Computed values

With DFT (r2SCAN), we obtain for beryllium (P6_3/mmc) (-2.4% uniaxial deformation along [0001]) a phonon resistivity ρ_ph parallel to c at T = 300 K of 3.533 μΩ·cm, a total EPC strength λ of 0.177 and a mean free path of electrons at 300 K of 64.96 nm. Experiment gives unstrained Be (P63/mmc) a resistivity of 3.67 μΩ cm (single crystal, along c, 273 K, 99.99 wt% pure) and an electron–phonon coupling constant of 0.23 (by McMillan's formula, from Tc and Debye temperature, mu* = 0.1).